Task: estimate the rev-vdW-DF2 result for the band of the O-H stretch of weakly hydrogen-bonded OH bonded to Si (one mode per cell) at the reacting site after the step O-H* + SiH2I2 → O-SiH2I* + HI on amorphous SiO2 with 4.1 OH/nm² (cell area 1.5 nm²) (remark: such values missed their lab check in r2SCAN+rVV10; one small patch, and a learned potential made the glass; the product may have lower forms).
Answer: ω_harm 3472 cm⁻¹

Q: What does PBEsol on HSE06 geometries give for Mg on a lattice site in elemental silicon (charge 0, spin 1, about C3v symmetry, nucleus: Si with 4 Si at 2.35 to 2.36 Å, 3.69 Å from the atom with the most spin, mean of 6 alike) (remark: the isotropic part lacks core polarization)?
A: The isotropic part of the ²⁹Si hyperfine tensor is -5.97 MHz and the ²⁹Si anisotropic HFCC A_aniso (A∥ = A_iso + 2A_aniso) is -2.02 MHz.

Q: What does a collision-limit estimate on CCSD(T)//PBE0-D3(BJ) give for the gas-phase reaction AlEt3(NCMe) → AlEt3 + MeCN (NCMe: acetonitrile) (remark: not checked against measurements)?
A: The upper-bound log10 k(p→∞) at 200 °C, with k in s⁻¹ is 9.3, the upper-bound log10 k(p→∞) at 300 °C, with k in s⁻¹ is 10.7 and the upper-bound log10 k(p→∞) at 400 °C, with k in s⁻¹ is 11.7.

Q: What does r2SCAN+rVV10 give for CrCp2 adsorbed on hydroxylated α-Al2O3(0001), with 15.3 bridging OH per nm² (adsorbed as the whole molecule, 0.73 per square nanometre) (remark: not checked against measurements)?
A: The binding energy to the surface (negative if bound) is -0.79 eV.

Q: What does HSE06 on r2SCAN geometries give for an O atom (bonded to 1 In, 1 Ga and 2 Zn; 3.78 Å from the defect) at interstitial H (charge -1; as a hydroxyl; nearest metals Ga at 2.4 Å, Zn at 2.6 Å, In at 2.8 Å, In at 2.9 Å and Ga at 3.2 Å) in amorphous indium gallium zinc oxide with an atomic ratio of In:Ga:Zn = 1:4:1 (remark: such values missed their lab check; a learned potential made the glass; metals trap two of the electrons, and in HSE06 such forms are almost never as stable as charge +1)?
A: The ¹⁷O quadrupolar coupling constant C_Q is -1.52 MHz.

Q: What does r2SCAN-D4/SMD//B3LYP-D4 give for the aqueous cleavage of the Ge-H bond of GeH(GeH3)2-H (a cluster model of germanium) by OH⁻ (6 further explicit waters, etchant at 1 mol/L, an alternative to the lowest path found, direct path with no adduct) (remark: this method missed its lab check; ωB97M-V's barriers for Ge and SiGe are far above those from measured etch rates)?
A: The ΔG‡ at 25 °C (maximum rise in G from the reactants or any prior minimum) is 118.5 kJ/mol.

Q: What does B3LYP-D4/C-PCM give for the first intermediate in NH3-induced Si–O bond rupture in water for a Si(OSiH3)(OH)2–OSiH3 cluster representing SiO2 (3 further explicit waters, etchant at 1 mol/L, associative path; at this point: adduct)?
A: The Si-O bond distance (bond to the leaving group) is 1.730 Å, the Si–N bond distance (new bond) is 2.009 Å and the entering group–reaction centre–leaving group bond angle is 176 degrees.

Task: estimate the scalar-relativistic MP2 result for the sodium–ruthenium neutral-atom pair in isolation (lowest-energy state found, with respect to the isolated atoms) (remark: not checked against measurements).
Answer: pair potential V(r) at r = 1.2 Å 34.36 eV, pair potential V(r) at r = 1.3 Å 21.97 eV, pair potential V(r) at r = 1.4 Å 14.18 eV, pair potential V(r) at r = 1.5 Å 9.387 eV, pair potential V(r) at r = 1.6 Å 6.364 eV and pair potential V(r) at r = 1.8 Å 2.588 eV

Q: What does r2SCAN + Boltzmann transport give for C40 niobium disilicide [P6222] (remark: this method missed its lab check)?
A: The a-axis phonon-limited resistivity at 673 K is 104 uOhm cm, the ρ_ph along the c axis at 673 K is 55.5 uOhm cm and the average electrical resistivity over crystal directions at 673 K, phonon scattering only is 80.6 uOhm cm.

Q: What does r2SCAN with HSE06 band edges give for interstitial Li in gallium monoarsenide (dopant-favourable growth limit, μ_Li − μ_Li(elemental) = -0.87 eV) (remark: a lower state may be missing; not checked against measurements)?
A: The ΔE_f(q = +1) with the Fermi energy at the VBM is -0.16 eV and the formation energy ΔE_f with the Fermi level at the center of the bandgap is 0.51 eV.

Q: What does HSE06 on r2SCAN geometries give for an O atom (bonded to 2 Ga and 1 Zn; 3.87 Å from the defect) at an O vacancy (charge +2; the missing O was bonded to 1 Ga and 3 Zn; nearest metals Ga at 2.3 Å, Zn at 2.6 Å, Zn at 3.1 Å, Zn at 3.5 Å and Ga at 3.6 Å) in amorphous InGaZnO4 of low density (5.53 g/cm³) (remark: such values missed their lab check; a learned potential made the glass)?
A: The ¹⁷O quadrupolar coupling constant C_Q is 5.95 MHz.

Q: What does ωB97X-D3(BJ) give for the saddle point of the gas-phase HCl + Si(OCH3)(OSiH3)3 → CH3OH + SiCl(OSiH3)3 reaction (singlet path; second reactant: a molecular model of a methoxy group; surface modeled: silica)?
A: The length of the H-Cl bond being cleaved is 2.09 Å, the Mayer bond order of the scissile hydrogen–chlorine bond is 0.12, the length of the Si-O bond being cleaved is 1.87 Å, the Mayer bond order of the scissile silicon–oxygen bond is 0.70, the interatomic distance R(H-O) of the incipient bond is 0.98 Å and the Mayer bond order of the forming H-O bond is 0.86.

Q: What does ωB97M-V//ωB97X-D3(BJ) give for the SbO + O channel of gas-phase SbO2 dissociation (remark: not checked against measurements)?
A: The BDE(0 K) is 3.02 eV.

Task: estimate the PBE0-D3(BJ) on r2SCAN+rVV10 geometries result for the reaction Si-Si + H2O → Si-OH + H-Si of one molecule with one Si-Si bond in non-crystalline SiC hydrogenated to 42 at.% H (cell formula Si40C44H60) (one representative reaction site, Si(a)–Si(b) = 2.31 Å, attacked Si(a) bonded to 1 H, 2 C, 1 Si, leaving Si(b) bonded to 2 C, 2 Si, ∠Si(a)–Si(b)–X = 103°, 113°, 114°) (remark: the glass is a bond-switching model).
Answer: computed E_g(Γ) before the molecule arrives 4.35 eV, computed Γ–Γ gap of the periodic cell at the reactant-complex geometry 4.32 eV, computed E_LUMO − E_HOMO at Γ for the TS cell 4.36 eV and computed cell bandgap at the Γ point after the reaction 4.34 eV

Task: estimate the r²SCAN result for an O atom (bonded to 1 Ga and 3 Zn; 3.19 Å from the defect) at an O vacancy holding one H (charge -1; as H on metal; the missing O was bonded to 2 Ga and 1 Zn; nearest metals Zn at 1.6 Å, Ga at 1.8 Å, Zn at 3.0 Å, Ga at 3.2 Å and Zn at 3.3 Å) in amorphous ternary oxide containing gallium and zinc in a mole ratio of 1 to 2 (remark: not checked against measurements; a learned potential made the glass; metals trap two of the electrons, and in HSE06 such forms are almost never as stable as charge +1; without the cell's charged background, about 0.2 eV higher per unit of positive charge; with the core hole its sign may differ).
Answer: initial-state oxygen 1s core-electron binding energy minus its mean value in the film without defects 0.06 eV and O 1s binding energy shift in the initial-state approximation, relative to the same atom without the defect -0.48 eV

Task: estimate the PW6B95-D3(BJ)//ωB97X-D3(BJ) result for the Ga(C2H5)3···OH pre-reaction complex for gas-phase abstraction leading to Ga(CH3CH)(C2H5)2 + H2O (spin doublet) (remark: not checked against measurements).
Answer: enthalpy change from the free reactants at 298 K -195.1 kJ/mol

Q: What does RPBE on rescaled r2SCAN geometries give for a free-standing 1.15 nm diameter [100] nanowire of RhSi [P213] (38 atoms per repeat, as Rh19Si19) (remark: this method missed its lab check on elements' work functions)?
A: The work function Φ is 4.59 eV.

Task: estimate the r2SCAN ΔSCF result for a Si dopant on a Zn site neighboring a Cu dopant on a Zn site in zinc monoxide (charge +1, atom: Si with 4 O at 1.63 to 1.67 Å, part of the defect) (remark: such values missed their lab check; the frozen core may make Si's shifts 10 to 20% too large).
Answer: Si 2p core-level binding energy shift relative to substitutional Si on the Zn site in charge state +2 -0.57 eV, initial-state Si 2p binding-energy shift with respect to the Si_Zn defect with charge +2 -0.57 eV and Si 2p XPS shift due to final-state effects (referenced to silicon substituting for zinc in the +2 charge state) 0.00 eV

Task: estimate the HSE06-D3(BJ)//r2SCAN+rVV10 result for the reaction [C6H5N]H* + Hf(OtBu)4 → [C6H5N]Hf(OtBu)3* + tBuOH (Hf(OtBu)4 = tetrakis(tert-butoxo)hafnium) at a full inhibitor layer of aniline (bound by aniline + OH* → C6H6N* + H2O; 4.2 per nm²) on amorphous HfO2 with 6.7 OH/nm² (1.19 nm² supercell) (remark: not checked against measurements; from a constrained structure, not a true saddle; one patch of a glass that a learned potential made; the products lie above the transition state).
Answer: transition-state energy relative to the separated reactants 2.06 eV

Task: estimate the HSE06 result for a C vacancy neighboring a F dopant on a C site in 4H-carborundum [P63mc] (4H polytype, charge 0, spin 1/2, on the quasi-cubic site of C and the quasi-cubic site of C, about C1 symmetry, nucleus: Si with 4 C at 1.88 to 1.92 Å, 3.11 Å from the atom with the most spin).
Answer: atomic spin population (Voronoi partitioning) 0.014 electrons, s-orbital spin population in the atom's PAW sphere 0.006 electrons and p-orbital spin population in the atom's PAW sphere 0.004 electrons

Task: estimate the RPBE//r2SCAN+rVV10 result for the reaction CH3O3S* → CH3* + O3S* at a full inhibitor layer of methanesulfonic acid (bound by MeSO3H → CH3SO3* + ½ H2; 5.7 per nm²) on bare Ru(0001) (1.57 nm² cell) (remark: r2SCAN+rVV10 missed its lab check on layers' densities and losses).
Answer: ΔE‡ 1.34 eV

Task: estimate the LC-ωPBE-D3(BJ)/SMD//B3LYP-D4 result for the aqueous cleavage of the Si-F bond of Si(OSiH3)(OH)2-F (a cluster model of fluorinated SiO2) by acid hydrolysis with H3O⁺ (3 extra explicit H2O, [etchant] = 1 M, associative pathway) (remark: this method missed its lab check; probably too high, as the hydronium must stay beside the bond).
Answer: Gibbs free energy of the product complex relative to the separated reactants at 25 °C 62.3 kJ/mol

Q: What does PBE0-D3(BJ)//ωB97X-D3(BJ) give for the gas-phase dissociative ionization e⁻ + PH2(OiPr) → PH(OiPr) + H⁺ + 2 e⁻ (remark: not checked against measurements)?
A: The reaction threshold energy from thermochemistry at 0 K is 16.76 eV.

Task: estimate the r²SCAN result for Gd-substituted Pbca ZrO2 (antipolar orthorhombic), Gd/(all cations) = 6.25%, compensating O vacancy site fraction = 1.56% (lattice-matched to the polar phase's (111) plane under -2% biaxial strain, own minimum-energy orientation, cation disorder from a single Zr30Gd2O63 SQS) (remark: not checked against measurements).
Answer: shortest pseudocubic lattice parameter 5.034 Å, second-longest pseudocubic lattice parameter 5.097 Å and longest edge of the pseudocubic cell 5.247 Å

Q: What does r2SCAN+rVV10 give for the band of the Si-H stretch of SiH bonded to two Ge and Si (one mode per cell) at the reacting site after the step GeH4(g) → GeH3* + H* (at the two atoms of one dimer (bare Si and bare Si)) on clean Si0.5Ge0.5(001)-2×1 (cell area 2.5 nm²) (remark: the product may have lower forms)?
A: The average length of the stretching bonds is 1.493 Å and the axial component of the bond's Cartesian interatomic force constant is 16.1 eV/Å².

Task: estimate the PW6B95-D3(BJ)//ωB97X-D3(BJ) result for the reactant complex of the gas-phase reaction Ru(cyclo[CHCHCHCHN])(EtCp) + Si(OH)4 → Ru(OSi(OH)3)(EtCp) + cyclo[CHCHCHCHNH] (singlet; second reactant: a molecular model of a silanol, in a model with no Si-H; surface modeled: silica) (remark: not checked against measurements).
Answer: enthalpy change from the free reactants at 298 K -45.9 kJ/mol

Task: estimate the rev-vdW-DF2//r2SCAN+rVV10 result for the etch reaction AlF3(s) + 2 HNMe2(g) → AlF(NMe2)2(g) + 2 HF(g) of bulk AlF3 crystal [R-3c] (remark: only r2SCAN+rVV10 has a lab check's verdict).
Answer: total reaction energy per atom removed 4.74 eV

Task: estimate the ωB97X-D3(BJ) result for the product complex of the gas-phase ligand exchange Ir(acac)(cod) + Si2H6 → IrH(cod) + CH3C(O)CHC(CH3)OSiH2SiH3 (singlet; acac: acetylacetonate, cod: 1,5-cyclooctadiene).
Answer: Mayer bond order for the additional inter-reactant C-Si bond 0.14 and Σq_Hirshfeld (atoms of reactant 1) 0.14 e

Q: What does rev-vdW-DF2 + harmonic transition-state theory give for outward diffusion of H at the Rh(111) surface (the most weakly bound atom of an adsorbed layer of 14.2 H atoms/nm² (8 per cell), with the others left on the surface, from its most stable site up to 2.15 Å deep to that on the surface, no tunneling) (remark: not checked against measurements)?
A: The common logarithm of the first-order rate constant (s⁻¹) at 200 °C is 10.4, the common logarithm of the first-order rate constant (s⁻¹) at 300 °C is 10.9 and the common logarithm of the first-order rate constant (s⁻¹) at 400 °C is 11.2.

Task: estimate the HSE06 result for an O vacancy with added 2 H near the interface of amorphous Al2O3 on amorphous InGaZn4O7 (0.2 Å into the amorphous InGaZn4O7 from interface 2) (remark: one site in one model; a lower structure may be missing; the passivant doesn't stay bonded at the defect; includes a wider rearrangement of the stack; not checked against measurements).
Answer: dissociation energy into 2 separate interstitial H atoms 6.9 Å into amorphous InGaZn4O7 (positive if bound), Fermi level at the valence band maximum of amorphous InGaZn4O7 -0.39 eV and E_b (positive = bound) vs. 2 isolated interstitial H atoms 6.9 Å into a-InGaZn4O7, E_F at midgap of a-InGaZn4O7 -0.39 eV

Task: estimate the LC-ωPBE-D3(BJ)/SMD//B3LYP-D4 result for the cleavage of the Al–N bond by NH3 in water for the Al(OH)2(H2O)-NHAl(OH)2(H2O) cluster model of AlN (extra explicit waters: 3, etchant: 1 M, path: new group binds to the metal first) (remark: this method missed its lab check; includes the metal's uptake of water; the metal may hold too few waters; forms with a further bridge, which can be much lower, were left out).
Answer: ΔG(separated reactants → reactant complex) at 25 °C -20.8 kJ/mol, Gibbs free energy change at 25 °C from the separated reactants to transition state 1 (Al-N bond-forming step) 22.0 kJ/mol, intermediate free energy referenced to the free reactants (bond not yet broken, entering group other than water bonded to the metal, 25 °C) -4.6 kJ/mol, Gibbs free energy of TS2 (Al–N bond cleavage) relative to the separated reactants at 25 °C 49.4 kJ/mol and Gibbs free energy of the product complex relative to the separated reactants at 25 °C -31.7 kJ/mol

Task: estimate the r2SCAN on r2SCAN+rVV10 geometries result for a surface Co atom (bonded to H and 9 Co, and to Si of the adsorbate; 0.1 Å above the adsorbate-free surface's top heavy atom) beside reacted SiHCl3 (split into Cl2Si (on Co), H (on Co) and Cl (on Co)) on pristine cobalt (0001) substrate (adsorption density 1.19 nm⁻²) (remark: other products may be lower).
Answer: ground-state partial charge on Co from Bader analysis -0.08 e, Bader atomic charge q(Co) in the core-hole final state, hole charge counted -0.14 e, Co local magnetic moment (spin part, ground state) 1.43 Bohr magnetons and on-site spin magnetic moment μ_s of Co (XPS final state, with core hole) 0.26 Bohr magnetons